Calculated properties

Q: What does DFT-r2SCAN give for an O atom (bonded to 1 In, 1 Ga and 1 Zn; 2.77 Å from the defect) at an O vacancy (charge +2; the missing O was bonded to 2 In and 1 Ga; nearest metals Ga at 2.4 Å, In at 2.5 Å, In at 2.5 Å, Ga at 3.0 Å and Zn at 3.1 Å) in glassy InGaZnO4 (remark: such values missed their lab check; a learned potential made the glass)?
A: The nuclear quadrupole coupling constant C_Q of ¹⁷O is -3.90 MHz and the asymmetry ηQ of the quadrupole coupling tensor is 0.85.